Q: What does LDA give for cubic carbon (C) (Fd-3m) (at 2 GPa)?
A: The hole effective mass mh* harmonically averaged over directions is 0.347 m0.
Measurements on C (diamond, Fd-3m) at ambient pressure find a hole mass of 1.1 m_e (300 K).

Q: What does r2SCAN give for tetragonal GeSc2Se2Te2 (I-4m2) (-2% equibiaxial strain in (001))?
A: The hole effective mass mh* harmonically averaged over directions is 0.179 m0, the strain energy per atom is 10.62 meV per atom and the average in-plane normal stress (+ tensile, − compressive) is -3.343 GPa.

Task: estimate the GLLB-SC result for tetragonal F4H4NSc (I4/mcm) (at 4 GPa) (remark: doubtful).
Answer: hole effective mass mh* harmonically averaged over directions 1.768 m0

Q: What does PBEsol give for orthorhombic Al2InN5Sc2 (Immm) (+3% uniaxial deformation along [100], cell otherwise fixed)?
A: The hole effective mass mh* harmonically averaged over directions is 0.575 m0, the strain energy per atom is 12.47 meV per atom and the uniaxial stress σ (positive in tension) is 12.59 GPa.

Task: estimate the PBEsol result for monoclinic Pb6SeTe5 (C2/m) (+1.2% equibiaxial strain in (100)) (remark: doubtful).
Answer: hole effective mass mh* harmonically averaged over directions 0.133 m0

Q: What does PBEsol give for rhombohedral Cs2O6S2Zn (R-3m) (remark: doubtful)?
A: The hole effective mass mh* harmonically averaged over directions is 5.061 m0.

Q: What does PBEsol give for cubic BaBiNaO6Zr (F-43m) (-0.5% equibiaxial strain in (001)) (remark: doubtful)?
A: The hole effective mass mh* harmonically averaged over directions is 1.433 m0.

Task: estimate the PBEsol result for orthorhombic HfO8Zr3 (Amm2) (remark: doubtful).
Answer: hole effective mass mh* harmonically averaged over directions 1.701 m0

Q: What does mBJ give for orthorhombic CsGaSeTe (Fmmm)?
A: The hole effective mass mh* harmonically averaged over directions is 0.719 m0.

Q: What does PBEsol give for a sheet of Sc2Se2Te (+1.2% biaxial strain in its plane)?
A: The hole effective mass mh* harmonically averaged over directions is 0.177 m0, the strain energy per atom is 1.942 meV per atom and the mean in-plane 2D stress (positive = tensile) is 1.154 N/m.

Q: What does WC give for wurtzite CdS (P63mc)?
A: The hole effective mass mh* harmonically averaged over directions is 0.308 m0.
Experimentally, it has a hole mass of 0.8 m_e (density-of-states).

Task: estimate the r2SCAN result for GeSiO4 (P-3m1) (remark: doubtful).
Answer: hole effective mass mh* harmonically averaged over directions 1.941 m0